The point defect In(Al) in AgCuAl2S4 (#121) (substitution level 1/8) was studied in DFT-r2SCAN, where its ΔE_sub equals 1.29 eV.
Within DFT-PBEsol, the point defect Ga(Ge) in HfGeS (#129) (substitution level 1/8) is found to have a ΔE_sub of -0.21 eV.
Within SOGGA, the point defect Ti(Fe) in iron hemiboride (Fe2B) (#140) (substitution level 1/16) (remark: doubtful: it includes the strain energy of another functional's geometry) is found to have a ΔE_sub of -0.49 eV.
The point defect Mg(Ta) in tantalum disilicide (TaSi2) (#153) (substitution level 1/9) was studied in DFT-PBEsol, where its ΔE_sub equals 2.66 eV.
Within DFT-HSE06, the point defect Sn(Al) in Ti3Ir2NiAl3 (#189) (substitution level 1/9) is found to have a ΔE_sub of 0.72 eV.
A vanadium atom occupying a tantalum lattice site in Sr3Ta2O7 (#139) (substitution level 1/4) was studied in DFT-HSE06, where its ΔE_sub equals -2.73 eV.
The point defect Cu(Mn) in Cs2MnSnTe4 (#2) (substitution level 1/4) was studied in DFT-r2SCAN, where its ΔE_sub equals 1.74 eV.
Within DFT-r2SCAN, the point defect Ge(As) (next to 1 Ga and 3 In) in In5GaN4As2 (#1) (substitution level 1/4) is found to have a ΔE_sub of 1.05 eV.
Within r²SCAN+D3(BJ), the point defect Zn(Si) in silicon(IV) sulfide (SiS2) (#14) (substitution level 1/12) is found to have a ΔE_sub of 3.19 eV.
Within DFT-r2SCAN, the point defect P(O) in strontium gallium tantalate (Sr2GaTaO6) (#225) (substitution level 1/18) (remark: doubtful: the cell's symmetry or starting geometry may have kept it from a lower structure) is found to have a ΔE_sub of 7.65 eV.
The point defect Se(S) in tin(II) sulfide (SnS) (#11) (substitution level 1/16) was studied in PET-MAD-S 1.6 (machine-learned potential) (remark: doubtful: it includes the strain energy of another functional's geometry), where its ΔE_sub equals 0.14 eV.
Within DFT-PBEsol, the point defect Pb(Al) in CaAuAl2 (#63) (substitution level 1/16) is found to have a ΔE_sub of 0.59 eV.
Within rMS-RPBEl, the point defect Y(Ba) in BaTeSe2 (#99) (substitution level 1/8) (remark: doubtful: it includes the strain energy of another functional's geometry) is found to have a ΔE_sub of 0.96 eV.
The point defect Ca(La) in La2Ru2CGe2 (#12) (substitution level 1/8) was studied in PET-MAD-S 1.6 (machine-learned potential), where its ΔE_sub equals 0.46 eV.
Within DFT-PBEsol, Pb substituting for In (site 3 of 3) in NiIn6 (P4/mmm) (1 in 24) (remark: doubtful: the cells may differ in a second way, such as a distortion that only some of them made, so their differences needn't come from the stated change) is found to have a ΔE_sub of 0.20 eV.
The point defect Sn(As) in diarsenic trioxide (As2O3) (#5) (substitution level 1/12) was studied in r²SCAN+D3(BJ), where its ΔE_sub equals 0.73 eV.
Within DFT-PBEsol, the point defect Zn(Ni) in Zr5NiSb3 (#193) (substitution level 1/4) is found to have a ΔE_sub of -0.06 eV.
Within DFT-HSE06, As substituting for O in ZnAlNO (Pmc21) (1 in 8) (remark: doubtful: it includes the strain energy of another functional's geometry) is found to have a ΔE_sub of 7.44 eV.
The point defect Bi(Mn) in thortveitite-type manganous pyrophosphate (substitution level 1/8) was studied in DFT-r2SCAN (remark: not the ground state), where its ΔE_sub equals 3.64 eV.
The point defect Cs(Ba) in Ba2Sc2O5 (#55) (substitution level 1/8) was studied in DFT-PBEsol, where its ΔE_sub equals 4.49 eV.
A vanadium atom occupying a molybdenum lattice site (next to 4 Mo and 4 Nb) in Nb2WMo4 (#160) (substitution level 1/16) was studied in MACE-MPA-0 (machine-learned potential), where its ΔE_sub equals -0.07 eV.
The point defect Bi(As) in Ca2Rh2As (#2) (substitution level 1/6) was studied in DFT-HSE06 (remark: doubtful: it includes the strain energy of another functional's geometry), where its ΔE_sub equals 1.15 eV.
The point defect Sn(Ni) in trirutile nickel tantalate (substitution level 1/4) was studied in BEEF-vdW (remark: doubtful: it includes the strain energy of another functional's geometry), where its ΔE_sub equals 0.13 eV.
The point defect Cd(Ga) in BaMnGa2Ge (#10) (substitution level 1/12) was studied in DFT (LDA) (remark: doubtful: it includes the strain energy of another functional's geometry), where its ΔE_sub equals 0.60 eV.
The point defect Sb(Ge) in pyrochlore lutetium digermanate (#227) (substitution level 1/8) was studied in DFT-r2SCAN (remark: doubtful), where its ΔE_sub equals 3.21 eV.
Y substituting for Sc in ScTiCo2 (P4/mmm) (1 in 8) was studied in PET-OMat-S (machine-learned potential), where its ΔE_sub equals 0.79 eV.
Within DFT (LDA), the point defect Ta(Ag) (site 1 of 2) in silver tetrathiophosphate (Ag3PS4) (#31) (substitution level 1/12) (remark: doubtful: it includes the strain energy of another functional's geometry) is found to have a ΔE_sub of 0.43 eV.
The point defect P(S) (next to 2 Cr and 1 Sb) in chromium antimony trisulfide (CrSbS3) (#62) (substitution level 1/24) was studied in GAM (remark: doubtful: it includes the strain energy of another functional's geometry), where its ΔE_sub equals 1.89 eV.
The point defect Ni(Pd) (site 1 of 2) in Hf5Pd3 (#123) (substitution level 1/12) was studied in DFT-PBEsol, where its ΔE_sub equals 0.70 eV.
Within DFT-PBEsol, Se substituting for P in HfTiAsP (P63mc) (1 in 8) is found to have a ΔE_sub of 0.66 eV.
The point defect B(C) (next to 3 Si and 1 W) in WSi5C6 (#3) (substitution level 1/12) was studied in PET-OMAD-S (machine-learned potential), where its ΔE_sub equals 0.19 eV.
Within r²SCAN+D3(BJ)-ATM, the point defect Hf(Y) (next to 12 Si) in Y2RhSi3 (#194) (substitution level 1/8) is found to have a ΔE_sub of 1.09 eV.